Within PBE0-D3(BJ)//ωB97X-D3(BJ), the gas-phase dissociative electron attachment e⁻ + MgEt(NH2) → MgEt⁻ + NH2 (remark: not checked against measurements) is found to have a thermochemical onset at 0 K of 2.55 eV.